DFT results

r2SCAN run on GaCu3S4 [P2221] finished: width of the transparency window above the lowest plasmon = 0.61 eV, width of the photon-energy interval showing hyperbolic behaviour = 0.00 eV, chroma C* = 22, L* = 31, a* = -2, CIE b* = -22
Boltzmann equation in PET-MAD, on a structure that the potential relaxed and DFT didn't run on Bi4Sn2Au2Pt4Ni4Y5Lu5Sb4 [I-4], temperature: 300 finished: off-diagonal fraction κ_OD/κ_L at 300 K (phonon Boltzmann transport, MLFF) = 14.00 %, Γ_4ph/Γ_total of heat-carrying modes (300 K, BTE, ML potential) = 2.0 %, κ-weighted median phonon MFP (MLIP, BTE, 300 K) = 81.1 nm, BTE-calculated a-axis lattice thermal conductivity κ_L at T = 300 K using a machine learning potential (MLP) = 1.85 W/(m·K), κ_lat along the b axis at 300 K from the phonon Boltzmann equation with a machine-learned potential = 1.85 W/(m·K), κ_L,c(300 K) from MLIP + phonon BTE = 1.89 W/(m·K)
r2SCAN+rVV10 run on VMg3S4 [R-3m], (01-18) face finished: VBM depth below vacuum = 4.00 eV
r2SCAN, from the optical spectrum run on BiSr2O4 [Pbam] finished: Drude plasma frequency = 1.74 eV
r2SCAN, from the Fermi surface run on Y3S4 [I4/mmm] finished: mean free-carrier plasma frequency ω_pl = 3.73 eV
r2SCAN run on Nb2Hf4O13 [Ima2] finished: ΔE_f = -3.43 eV/atom
r2SCAN run on Zn3Pr4Si5 [P-6m2] finished: mean atomic volume = 21.3 Å³/atom
r2SCAN run on ordered Na1.5Li1.5Ge [P63/mcm] finished: ratio of the second-largest to the largest principal plasma energy = 0.23, solar absorptance of a flat surface = 33 %, daylight transmittance at a film thickness of 10 nm = 37 %, Q_LSP (−ε′/ε″) at 532 nm = 0.56, R(532 nm) = 63 %, reflectance difference between polarizations at 532 nm = 25 points